{"compound": "tetragonal magnesium monoxide", "space_group": "P42/mnm, tetragonal", "method": "r2SCAN", "density-of-states mass of conduction electrons [m_e]": 0.38, "effective conduction band density of states (300 K) [per cm³]": 5.9e+18, "splitting between the lowest and second-lowest conduction bands [eV]": 4.66, "m_h* [m_e]": 3.0, "density-of-states mass m_d* for holes [m_e]": 7.3, "N_v at 300 K [per cm³]": 4.9e+20}
{"compound": "tetragonal LaIrSbO", "space_group": "P4/nmm, tetragonal", "method": "r2SCAN", "color coordinate L*": 71, "color coordinate a*": -5, "CIELAB yellow-blue coordinate b*": 10, "C* (CIELAB color)": 11}
{"compound": "monoclinic KCrZrS4", "space_group": "Pm, monoclinic", "method": "r2SCAN", "atomic volume [Å^3/atom]": 24.4}
{"compound": "triclinic C16H19ClO2S", "space_group": "P-1, triclinic", "method": "r2SCAN+rVV10", "atomic volume [Å^3/atom]": 9.3}
{"compound": "rhombohedral Ti13Rh8Al9", "space_group": "R3m, rhombohedral", "method": "r2SCAN", "bulk modulus B [GPa]": 159}
{"compound": "hexagonal Sc3CuGa5", "space_group": "P-62m, hexagonal", "method": "r2SCAN", "average interband ε₂ between 800 and 2500 nm": 30}
{"compound": "triclinic ZnFe2V3O11", "space_group": "P-1, triclinic", "method": "r2SCAN+U", "E_above_hull [meV/atom]": 18, "mass per unit volume [g/cm³]": 4.03}
{"compound": "rhombohedral CuAlP2S6", "space_group": "R3, rhombohedral", "method": "r2SCAN+rVV10", "B/G": 1.63, "speed of sound (longitudinal) [km s⁻¹]": 4.85, "transverse sound velocity [km s⁻¹]": 2.82, "Debye velocity [km s⁻¹]": 3.12, "T_D [K]": 344, "κ_L,min [W/m·K]": 0.80}